Computed values

## gas-phase oxidative addition Rh(hfac)(CO) + N2H4 → Rh(hfac)(NH2)2(CO), hfac: hexafluoroacetylacetonate
ωB97X-D3(BJ) results
product-state d_N–N of the scissile bond after cleavage: 3.19 angstrom
residual Mayer bond order of the cleaved N-N bond in the product: 0.08
product Rh-N bond length, shorter new bond: 1.91 angstrom
Mayer BO of the shorter new Rh-N bond in the product: 1.17
Rh-N distance of the longer new bond in the product: 1.97 angstrom
rhodium–nitrogen Mayer bond order, longer new bond in the product: 1.13